Calculations on TcEuGe (space group Pnma) with PBE+U yield a volume of 20.7 Å³ per atom.